1. rutile tin dioxide, Y substituting for Sn, charge 0, spin 1/2, about Cs symmetry, nucleus: Sn with 6 O at 2.06 to 2.08 Å, 3.63 Å from the atom with the most spin: PBEsol on HSE06 geometries (remark: the isotropic part lacks core polarization) Fermi contact term of the ¹¹⁹Sn hyperfine interaction 28.1 MHz, A_dip(¹¹⁹Sn) (A∥ = A_iso + 2A_dip) -0.26 MHz